{"compound": "rutile germania", "space_group": "P4_2/mnm, No. 136", "system": "point defect Ag_{Ge}, charge 0, spin 1/2, about D2h symmetry, nucleus: Ge with 6 O at 1.86 to 1.92 Å, 2.92 Å from the atom with the most spin, mean of 2 alike", "method": "DD-PBE0 on HSE06 geometries", "quadrupole coupling eQVzz/h of ⁷³Ge [MHz]": -21.9, "net spin on the atom (in its Voronoi cell) [electrons]": 0.000}